DFT results

At the ωB97M-V//r2SCAN+rVV10 level, the reaction CH3* → CH3(g) (desorption of a radical) at a surface N adatom on otherwise H-terminated GaN(0001)-(2×2) with N adatoms (H on an adjacent Ga, 1.05 nm² surface cell) (remark: not checked against measurements) shows an E_des of 4.18 eV.

At the scalar-relativistic r2SCAN level, the P–Hg pair (neutral atoms, isolated) (lowest electronic state found, unrestricted calculation) shows a ⟨S²⟩ at 0.25 Å of 0.76, a ⟨S²⟩ at 0.3 Å of 0.76, a ⟨S²⟩ at 0.35 Å of 0.75, a ⟨S²⟩ at 0.4 Å of 0.75, a ⟨S²⟩ at 0.45 Å of 0.75 and a ⟨S²⟩ at 0.5 Å of 0.75.

According to r2SCAN+rVV10, the reaction SiCl2(g) → SiCl2* (addition to dangling bonds; the Si atom bridges the two sites) at two neighbouring top atoms (bare C and bare C) on otherwise H-covered 4H-SiC(000-1) (0.98 nm² cell) has a zero-point vibrational contribution to the energy of reaction, with the separated reactants as the zero of energy and the product as the final state of 0.07 eV.

According to r2SCAN meta-GGA, an In atom (bonded to 5 O; 3.35 Å from the defect) (the higher in coupling of 2 such) at an O vacancy holding one H (charge +1; as H on metal; the missing O was bonded to 1 In and 3 Zn; nearest metals Zn at 1.9 Å, Zn at 2.3 Å, In at 2.6 Å, Zn at 2.9 Å and Ga at 3.2 Å) in amorphous InGaZnO4 quenched at 270 K/ps (remark: such values missed their lab check, which had only other elements; a learned potential made the glass; includes a lasting rearrangement of the glass) has a ¹¹⁵In C_Q of 294 MHz and an EFG asymmetry parameter η of 0.29.

According to r2SCAN (VASP), Mn on Ga's site at the antiphase boundary on (110) in GaP in F-43m (after sliding sideways from the ideal structure, charge -1) (remark: not checked against measurements; the reference site may not be converged) has a ΔE_seg (site adjacent to the fault plane, nearest position, negative = segregation favored) of 0.479 eV and a segregation energy at the lowest-energy site near the fault (negative = bound) of -0.125 eV.

According to r2SCAN+rVV10, the reaction Hf(NEtMe)4 → Hf(NEtMe)3* + NEtMe* (dissociative adsorption) on bare monoclinic HfO2(-111) (1.31 nm² cell) (remark: this method missed its lab check on barriers; a higher saddle may lie on the way; a lower path may exist; crowded by its periodic images; the saddle covers only a later part of the step) has an apparent barrier referenced to separated reactants of -2.93 eV and a reverse barrier of 0.57 eV.

At the B2GP-PLYP-D3(BJ)//ωB97X-D3(BJ) level, SiF2⁻ formation from gaseous Si(SiH3)F2 by electron-induced dipolar dissociation with loss of SiH3⁺ (remark: not checked against measurements) shows a thermochemical reaction threshold ΔE(0 K) of 8.98 eV.

According to r2SCAN meta-GGA, vacancy-assisted Hf migration in Ti-Al compound TiAl3 in I4/mmm, #139 (at an Al lattice site with a paired Al vacancy, rich limits bounded by the pure elements or by spontaneously forming vacancies, no competing compounds included) (remark: this method missed its lab check; an upper bound; diffusion in real samples may be far faster) has a Q with thermal equilibrium vacancies (Ti-rich limit) of 3.13 eV and a Q with thermal equilibrium vacancies (Al-rich limit) of 3.71 eV.

According to HSE06 on r2SCAN geometries, an O atom (bonded to 3 In; to 4 In without the defect; 2.74 Å from the defect) at an O vacancy (charge +2; the missing O was bonded to 3 In and 1 Zn; nearest metals In at 2.5 Å, In at 2.5 Å, In at 2.6 Å, Zn at 2.7 Å and In at 3.3 Å) in non-crystalline In–Ga–Zn oxide with [In]:[Ga]:[Zn] = 10:1:1 (remark: such values missed their lab check; a learned potential made the glass) has a ¹⁷O quadrupolar coupling constant C_Q of 3.04 MHz.

According to rev-vdW-DF2, the reaction Ni(CH2CHCH2)2* → Ni(CH2CHCH2)* + CH2CHCH2* on Ni/Si-terminated NiSi(111) (remark: this method missed its lab check) has an activation barrier relative to the adsorbed reactant of 0.60 eV and a transition-state energy referenced to the vapour-phase reactant of -2.61 eV.

At the vdW-DF2 level, WCl5 adsorbed on bare Ru(0001) (coverage 0.99 per nm², intact) (remark: the same calculation in r2SCAN+rVV10 missed its lab check; at best metastable, as a reacted form is lower in r2SCAN+rVV10) shows an Ead (negative values indicate attraction to the surface) of -3.16 eV.

According to HSE06 ΔSCF on r2SCAN geometries, C on O's site next to Si on Zr's site in monoclinic ZrO2 in P21/c (charge -2, on the O site with 4 Zr at 2.15 to 2.27 Å, atom: Si with 3 O at 1.67 to 1.71 Å and 1 C at 1.81 Å, part of the defect) (remark: such values missed their lab check; the frozen core may make Si's shifts 10 to 20% too large) has a Si 2p core-level shift with respect to Si_Zr in the 0 charge state of -1.82 eV.